Q: What does r2SCAN meta-GGA give for MoPoTe (Pnma)?
A: The ion-clamped dielectric constant is 15.55, the min ω_opt(Γ) is 14 1/cm and the highest zone-centre vibrational frequency including the LO shift is 278 1/cm.

Task: estimate the r2SCAN+rVV10 result for CsKCdPb (P21/m).
Answer: net magnetization 0.00 μB/atom

Task: estimate the vdW-DF3-opt2 result for LiW2N4H3 (R3m).
Answer: mass per unit volume 8.23 g/cc and E_compound − E_competing phases 26 meV atom⁻¹

Task: estimate the vdW-DF-cx result for PbTaS2 (P6_3/mmc).
Answer: net magnetization 0.00 μB/atom

Q: What does r2SCAN meta-GGA give for BaTe4O12 (Im-3)?
A: The calculated VBM–CBM gap is 0.00 eV.

Q: What does HSE06 hybrid DFT give for SrBe(CO3)2 (C2)?
A: The calculated min. direct gap is 7.19 eV.

Q: What does a learned potential, harmonic, on a structure that the potential relaxed and DFT didn't give for Li2V8Au3H7 (I-4m2) (element: H)?
A: The minimum optical mode frequency at Γ from a machine-learning force field (MLFF, imaginary modes negative) is 37 1/cm, the ω_max(Γ) (MLIP, no LO-TO splitting) is 1564 1/cm, the minimum phonon frequency over cell-doubling q-points with a machine-learned interatomic potential (negative values denote imaginary frequencies) is 8 1/cm, the MLIP minimum phonon frequency ω_min (negative if imaginary, otherwise 0) is 0 1/cm, the phonon ω_max (MLIP) is 1575 1/cm and the ⟨ω_ph⟩ (ML potential) is 610 1/cm.

Q: What does r2SCAN meta-GGA give for SnAs3 (R-3m)?
A: The r2SCAN plasma frequency is 3.88 eV, the r2SCAN resistivity of a square wire of width 8 nm at 300 K is 45.2 uOhm cm, the phonon contribution to the resistivity at 77 K (Ziman formula, r2SCAN meta-GGA) is 5.24 uOhm cm, the temperature coefficient of the phonon-limited resistivity at 300 K in r2SCAN is 0.35 % per K, the Drude relaxation time at 300 K (r2SCAN) is 11.5 fs and the ρ_max/ρ_min over crystal directions is 1.64.

Task: estimate the r2SCAN+rVV10 result for Rb2MgTe2 (Ibam).
Answer: mass per unit volume 3.73 g/cc, E_compound − E_competing phases -32 meV atom⁻¹ and E_coh 2.94 eV per atom

Q: What does PBEsol, quasi-harmonic to first order give for BaAu4Sn12 (Im-3)?
A: The mean linear thermal expansivity at 300 K calculated with the PBEsol functional is 12.6 10⁻⁶/K, the PBEsol mean coefficient of linear thermal expansion (CLTE) between 300 and 1000 K is 12.9 10⁻⁶/K, the PBEsol Grüneisen parameter γ at 300 K is 1.63 and the α_V B_T (300 K, PBEsol) is 2.56 MPa/K.

Q: What does G0W0 with spin-orbit coupling give for ZrSe2Cl2 (C2/m)?
A: The calculated VBM–CBM gap is 2.17 eV.

Q: What does r2SCAN meta-GGA give for Cs2CaSiO4 (Pnma)?
A: The heat of formation is -2.69 eV per atom.

Task: estimate the DFT (PBEsol) result for Zr2Ta5In (P4/mmm).
Answer: logarithmically averaged phonon energy ħω_log 11.7 meV, intrinsic London penetration depth 54 nm, superconducting coherence length in the clean limit 31 nm, superconducting gap variation over the Fermi surface 37 % and product λ⟨ω²⟩ of EPC constant and mean square phonon frequency 190 meV²

Q: What does r2SCAN meta-GGA give for KGaAs (P4/nmm)?
A: The flat-surface solar absorptance is 55 %, the localised surface plasmon Q factor (−ε_1/ε_2) for 555 nm light is 0.00, the 555 nm reflectivity is 30 %, the daylight transmittance at a film thickness of 10 nm is 34 % and the difference in %R between polarizations (λ = 555 nm) is 8 points.

Task: estimate the r2SCAN meta-GGA result for RaSr4 (I4/m).
Answer: mass per unit volume 3.20 g/cc, E_coh 1.70 eV per atom and DOS(E_F) 1.22 per eV per atom

Task: estimate the r2SCAN+rVV10 result for Zr5FeSn2 (I4/mcm).
Answer: mass per unit volume 7.34 g/cc, E_compound − E_competing phases 32 meV atom⁻¹, E_coh 5.67 eV per atom and DOS(E_F) 0.74 per eV per atom